DFT results

DD-RSH-CAM run on monoclinic HfO2 (space group P21/c), Ni interstitial defect (remark: a lower state may be missing; less sure for a partly filled d or f shell; this method missed its lab check) finished: transition level above valence band (+2/+1) = 3.96 eV, transition level below conduction band (+2/+1) = 2.82 eV, transition level above valence band (+1/0) = 6.03 eV, transition level below conduction band (+1/0) = 0.76 eV